LDA + Kubo-Greenwood on PBEsol geometries gives randomly distributed N interstitials in Co (P63/mmc) (3.1 for every 100 sites of the host lattice, starting from ferromagnetic order, stationary atoms, mean over transport directions) (remark: not checked against measurements) a spin-up residual resistivity (spin parallel to the initial moments) of 44 micro-ohm cm and a ρ_0↓ (↓ = spin antiparallel to the starting moments) of 48 micro-ohm cm.
LDA + Kubo-Greenwood on PBEsol geometries predicts that a random distribution of Os on the Al sublattice of Os2Al3 intermetallic (I4/mmm) (defect concentration 10% on the Al sublattice, 6.0 per 100 sites overall, FM starting configuration, frozen lattice, orientationally averaged) (remark: not checked against measurements; over 15% unsure, as the sampled cells differ) has a spin-up residual resistivity (spin parallel to the initial moments) of 410 micro-ohm cm and a ρ_0↓ (↓ = spin antiparallel to the starting moments) of 410 micro-ohm cm.